Computed values

The step along [0001] on the (10-10) surface of Co (P63/mmc) (unreconstructed, one layer high) was studied in LDA on rescaled PBEsol geometries (remark: the same calculation in r2SCAN+rVV10 missed its lab check), where its step energy per unit length normalized to that of the step along [-12-10] equals 1.30 and its isolated-step energy per unit length (extrapolated from terrace widths of 3.7 to 13.5 Å) equals 179.5 meV/Å.
Within r²SCAN, Hf interstitial in a-Pd80Si20 (relaxed from the largest voids, mean over sites) (remark: a learned potential made the glass) is found to have an atoms-in-molecules (AIM) charge on Hf in its relaxed site of 1.87 e, a Bader volume of Hf at rest of 12.3 Å3, a Hf magnetic moment at the energy minimum of 0 Bohr magnetons and a dNN of Hf at its relaxed site of 2.60 Å.
Within rev-vdW-DF2, the band of the N-C stretch of CH3 bonded to N (mixed with the N-C stretch of CH2 bonded to C and N; the higher in wavenumber of 2 such; one mode per cell) at the reacting site before the step O-H* + O-Hf(NEtMe)3* → (O)2Hf(NEtMe)2* + HNEtMe (earlier: Hf(NEtMe)4 binds at O-H and loses NEtMe as HNEtMe) on amorphous SiO2 with 4.1 OH per nm² (1.5 nm² cell) (remark: not checked against measurements; one small patch, and a learned potential made the glass) is found to have an integrated IR absorption intensity per cell, polarised along the surface normal of 0.6 km/mol.
A Cd substitutional on Si (Cd_Si) in zinc-blende Si0.5Ge0.5 (F-43m) (an ordered alloy, charge -1, spin 1/2, about Cs symmetry, nucleus: Ge with 4 Si at 2.40 to 2.41 Å, 3.79 Å from the atom with the most spin, mean of 2 alike) was studied in HSE (remark: sensitive to the k-mesh; the isotropic part lacks core polarization), where its ⁷³Ge principal hyperfine coupling constant of smallest magnitude equals -5.06 MHz, its intermediate-magnitude principal value of the ⁷³Ge hyperfine tensor equals -5.31 MHz and its principal component of A(⁷³Ge) with the largest absolute value equals -11.8 MHz.
Within LAK with a full core hole on r²SCAN geometries, an O atom (neighbours Ga at 1.86 Å (which has 4 O), Ga at 1.90 Å (5 O), In at 2.14 Å (6 O)) in amorphous In-Ga-Zn oxide (In:Ga:Zn = 2:2:1) (defect-free, quenched sample 6, 1 eV broadening, energy scale calibrated to ZnO's measured peak) (remark: not checked against measurements; a learned potential made the glass) is found to have an oxygen K-edge photoabsorption cross section at peak 1 of 3 of 1.06 Mb, a cross section at the 2nd of 3 maxima in the O K-edge NEXAFS of 0.82 Mb and an O K-edge absorption cross section at the 3rd of 3 peaks of 0.39 Mb.
Within PBEsol on r²SCAN geometries, an interstitial Na atom (Na_i) in hexagonal Ti2AlN (P6_3/mmc) (remark: not checked against measurements) is found to have an E_sol(Na) vs. bulk Na of 4.89 eV.
trigonal Pd2Al3 (P-3m1) (D513 structure, in tension along [2-1-10], other stresses relaxed) was studied in r²SCAN, where its transverse strain along [01-10] at 1% tensile strain equals -0.3 %, its transverse strain along [01-10] at 2.5% tensile strain equals -0.7 %, its transverse strain along [01-10] at 5% tensile strain equals -1.3 %, its transverse strain along [01-10] at 7.5% tensile strain equals -1.9 %, its transverse strain along [01-10] at 10% tensile strain equals -2.4 % and its transverse strain along [01-10] at 12.5% tensile strain equals -2.8 %.
the reaction [Zn(C10H13N2O8)]⁻(aq) ⇌ [Zn(C10H12N2O8)]²⁻(aq) + H⁺(aq) (ligand, in any protonation state: ethylenediaminetetraacetate) was studied in ωB97M-V/SMD//B3LYP-D4 with 12 explicit outer waters (remark: this method missed its lab check; the method's mean absolute error on like measurements is 1.6 log units), where its ionisation constant pKa at 25 °C equals 5.8 and its standard Gibbs free energy change for the reaction at 25 °C equals 33.3 kJ mol⁻¹.
wurtzite AlN:Mg,Zr (25 cation% Mg, 25 cation% Zr, substituted only in every second basal plane) (stress-free, Al24Mg12Zr12N48 cell) was studied in r²SCAN+rVV10, where its average Z*_Born(N) for directions perpendicular to c equals -2.77 e and its average Born effective charge of N along the c axis equals -2.89 e.
A vanadium substitutional on Ge in rutile germanium dioxide (P4_2/mnm) (charge -1, spin 1, about D2h symmetry) was studied in HSE, where its integrated spin density summed over all Ge sites equals 0.04 electrons, its integrated spin density summed over all O sites equals 0.14 electrons and its integrated spin density summed over all V sites equals 1.82 electrons.
A surface W atom (bonded to 10 W, and to N of the adsorbate; 0.2 Å above the adsorbate-free surface's top heavy atom; one of 3 alike) beside intact adsorbed Hf(NEtMe)4 on adsorbate-free W(110) (coverage 0.67 per nm²) was studied in r²SCAN on r²SCAN+rVV10 geometries, where its ground-state QTAIM charge of W equals 0.14 e, its W Bader charge (core-hole state, incl. hole charge) equals -0.46 e and its difference between the highest and lowest initial-state W 4f7/2 shifts of like atoms equals 0.15 eV.
CHOH adsorbed on Mo(110) precovered with 2.3 acac per nm² (1.75 nm² cell, acac: acetylacetonate) was studied in rev-vdW-DF2 (remark: this method missed its lab check on clean surfaces; an adsorbed state may be short-lived; the layer has a lower arrangement that the search missed; the clean surface's cell may differ in width), where its change in E_ads with respect to the pristine surface (positive = less strongly bound) equals 0.10 eV.
A B substitutional on C (B_C) in 3C-silicon carbide (net spin 1 μB at charge 0 and 0 μB at charge -1) was studied in DD-r²SCAN (remark: the carrier changes its orbital on the way; such barriers missed their lab check, and real ones can be far lower), where its classical e⁻ capture barrier (CCD curve crossing, q_initial = 0) equals 0.80 eV, its Marcus electron-capture barrier, q = 0 equals 1.17 eV and its ΔEb for h⁺ capture (Marcus), initial charge state -1 equals 0.11 eV.
Within r²SCAN ΔSCF on r²SCAN+rVV10 geometries, a C atom (in C6H19N3OTa; bonded to 3 H and N; one of 6 alike) of the adsorbed product of the step O-Ta(NMe2)4* + H2O → O-Ta(NMe2)3(OH)* + HNMe2 (earlier: Ta(NMe2)5 binds at O-H and loses NMe2 as HNMe2) on hydroxylated m-HfO2(-111) slab with 2.3 singly coordinated and 2.3 bridge-bonded OH groups per nm² of surface (coverage 0.76 per nm²) (remark: not checked against measurements; the product may have lower forms) is found to have a carbon 1s core-level binding-energy shift relative to C bonded to 3 H and N in gaseous Ta[N(CH3)2]5 of -0.18 eV, an initial-state part of the C 1s shift (relative to C bonded to 3 H and N in gaseous Ta(NMe2)5) of 0.71 eV and a final-state (screening) part of the C 1s shift (relative to C bonded to 3 H and N in gaseous Ta(NMe2)5) of -0.89 eV.
Within r²SCAN+rVV10, antipolar orthorhombic (Pbca) ZrO2 with In on 6.25% of the cation sites and compensating vacancies on 1.56% of the O sites (clamped to the polar phase's (001) plane at -2% biaxial strain, in its own lowest orientation, one quasi-random Zr30In2O63 cell) is found to have an effective CN of In of 6.3, a mean bond length around In of 2.185 Å, an effective CN of Zr of 6.7, a mean bond length around Zr of 2.146 Å, an effective CN of O of 3.4 and a mean bond length around O of 2.146 Å.
Within HSE06 + transition-state theory with a kT/h prefactor, a Si dangling bond bonded to two O atoms and one Si atom near the interface between SiO2 and Si(110) (1.4 Å into the amorphous SiO2 from interface 1, total charge 0, reaction: Si-H + HCl → Si-Cl + H2) (remark: one path at one site in one model; not checked against measurements) is found to have a log10 of the ZPE-corrected forward rate constant in s⁻¹ at 125 °C of -3.2 and a log10 of the ZPE-corrected forward rate constant in s⁻¹ at 400 °C of 3.6.